## IGZO (space group P2/m), Feᵢ migration, with its cations ordered, path: the lowest for long-range travel along one line, charge +2
DFT (r2SCAN) results
remark: a rival form or path lies close; not checked against measurements
migration volume (positive if pressure raises the barrier): -3.4 Å³

## intermetallic LuPb₃ (space group Pm3̄m), r2SCAN structure
LAK + Boltzmann transport with a constant mean free path results
remark: the same calculation in r2SCAN missed its lab check
Hall carrier concentration nH at 295 K (from the magnitude of the mean RH): 2.68 ×10²² cm⁻³
carrier Hall mobility normalised to a mean free path of 1 nm at 295 K: 2.36 cm²/(V s)

## molybdenum disilicide (space group I4/mmm), freestanding (110) thin film (t = 1.13 nm), 5 atomic layers, with 5.6 H atoms/nm² adsorbed in an ordered layer on the top face, 300 K, current along [1-1-1]
DFT (r2SCAN) results
remark: not checked against measurements
width-normalised Sharvin conductance GSh/W: 4.19 G₀/nm
Sharvin conductance per unit area: 0.286 ×10¹⁵ S/m²
(G_bal/A)/(G_bal/A)_bulk: 2.12
CRTA conductivity divided by the bulk value at identical τ: 1.52
ballistic conductance normalized to the clean-film value in the same crystallographic direction: 0.912

## electron-impact dissociative attachment of CF₃Cl gas forming CF₃ and Cl⁻
ωB97M-V//ωB97X-D3(BJ) results
remark: not checked against measurements
thermochemical threshold at 0 K: 0.19 eV

## polar orthorhombic (Pca21) ZrO2 with S on 3.12% of the anion sites, stress-free, Zr32O62S2 cell
DFT (LDA) results
εr^S (static, mean): 25.2
ε11^S (static, a = long axis): 22.4
static dielectric tensor component ε22 at constant strain: 27.2
ε33^S (static, polar axis c): 26.1

## fluorinated monoclinic ZrO2(-111), with 18.0 F per nm², reaction Zr(HCOO)2* + 2 F* → Zr vacancy + ZrF2(HCOO)2(g) at a top Zr atom (originally bonded to already come out onto the surface, 6.4 Å from its site, and has 6 F), in a rebuilt form of the surface, 1.33 nm² cell
r2SCAN+rVV10 results
remark: not checked against measurements; includes a rearrangement of the surface; the surface has many rebuilt forms, and lower ones may exist; the surface is metastable, as it has a lower form
energy change on desorption of the etch product: 3.72 eV

## wurtzite aluminum nitride, (Hᵢ–Ti(Al)) defect complex, in its lowest form at each charge
hybrid DFT (HSE06) results
remark: not checked against measurements
relaxation volume ΔV_rel of the -1 charge state, Fermi energy at the valence band edge: 8.5 Å³
relaxation volume in charge state -1 with the Fermi level at the conduction band minimum: 1.5 Å³
sensitivity of the defect formation energy to biaxial tensile strain in the (001) plane, charge state -1, electron chemical potential at the VBM: -268 meV/%
strain coefficient of the formation energy for uniaxial stress along [100], tension positive, charge state q = -1, EF = VBM: -95 meV/%

## H interstitial in amorphous In-Zn-O (In:Zn = 1:2), 156-atom sample no. 5, Fermi level at the conduction band minimum, against ½H2
HSE06 (relaxed in HSE06) results
remark: a learned potential made the glass; not checked against measurements
defect formation energy at the lowest-energy site, q = +1: -1.26 eV
minimum E_form over sites (q = -1, non-hydride structures omitted at q = -1): 1.00 eV